Simulation summary

AgW3 in Immm, orthorhombic; PBEsol (remark: without LO-TO splitting); highest Γ-point phonon frequency 220 cm⁻¹
Ba2Ag5BiS6 in C2/m, As substituting for S (next to 3 Ag, 2 Ba and 1 Bi), 8.33% As; DD-RSH-CAM (remark: doubtful); net magnetic moment of the simulation cell (spin only) 0.000 Bohr magnetons; largest on-site spin moment 0.000 Bohr magnetons